Calculated properties

Within r2SCAN+rVV10, an isolated Co adatom on Cu(100) is found to have a nearest-neighbour distance to Cu at the preferred adsorption site of 2.40 angstrom, a h_ad at the global-minimum site (zero at the clean surface's outermost atom) of 1.59 angstrom, a net Bader charge at the lowest-energy adsorption site of 0.15 e and a magnitude of the Hirshfeld atomic spin population N↑ − N↓ of the adatom at the minimum-energy site of 2.11 μ_B.